DFT results

formula & space group & system & method & result \\
\hline
Y$_2$Ni$_8$GaAl & No. 65 & neutral interstitial carbon atom, cell size N$_{atoms}$ = 36 & r²SCAN & density of states within about 0.4 eV of the Fermi level 0.603 states/eV per atom \\
Ti$_6$NbN$_7$ & No. 166 & carbon incorporated on the nitrogen sublattice (site 1 of 4), doped with 4.76% carbon & r²SCAN & density of states within about 0.4 eV of the Fermi level 0.408 states/eV per atom \\
Na$_2$Li$_4$InSb & No. 166 & - & AM05 & density of states within about 0.4 eV of the Fermi level 0.318 states/eV per atom \\
Ti$_2$CO & No. 166 & - & PBE & density of states within about 0.4 eV of the Fermi level 0.400 states/eV per atom \\
diiron phosphide & No. 129 & manganese incorporated on the iron sublattice (13-fold site), doped with 6.25% manganese & AM05 & density of states within about 0.4 eV of the Fermi level 1.011 states/eV per atom; spin polarisation near the Fermi level -53.11 %; net spin moment of the cell 23.09 μB; largest spin moment on one atom 2.395 μB \\
TaMo$_3$S$_8$ & No. 187 & phosphorus incorporated on the sulfur sublattice (site 3 of 4), 1/24 substitution & r2SCAN+D3(BJ) & density of states within about 0.4 eV of the Fermi level 0.269 states/eV per atom \\
RhPtAl2 & P4/mmm & under -2.25% of biaxial strain in the (001) plane & PBE & density of states within about 0.4 eV of the Fermi level 0.491 states/eV per atom \\
Ti$_5$C$_2$N$_3$ & No. 12 & - & r2SCAN+D3(BJ)-ATM & density of states within about 0.4 eV of the Fermi level 0.312 states/eV per atom \\